Simulation summary

With r2SCAN meta-GGA, we obtain for the (100) surface of copper sulfide (Cu7S4) (space group P-43m, No. 215) an E_surf of 0.37 J/m2.

With r2SCAN meta-GGA, we obtain for the (001) surface of Mo-Ni-Pt compound Mo2NiPt (space group Pmma, No. 51) (no spin) an E_surf of 2.30 J/m2.